Simulation summary

Task: estimate the RPBE on rescaled rev-vdW-DF2 geometries result for the Al3Sc(111) slab with one P atom substituted at the Sc site 0.2 Å below its Al/Sc-terminated surface (relaxed P position: off-site) (remark: the same calculation in rev-vdW-DF2 missed its lab check on pure metals).
Answer: substitutional impurity formation energy (μ_P set by gaseous PH3 minus 3/2 H2, μ_Sc by bulk solid Sc) 1.85 eV and energy change on moving the impurity to this site from an equivalent site 4.9 Å below the surface -0.86 eV

Q: What does rev-vdW-DF2 give for RhF5 on MnP-type RhSi(011), Si-terminated, in the b < a < c axis setting (remark: this method missed its lab check)?
A: The ΔE_ads (negative for stable adsorption) is -6.74 eV and the formation energy, ΔE_form, using solid Rh, HF gas and H2 gas as references is -0.15 eV.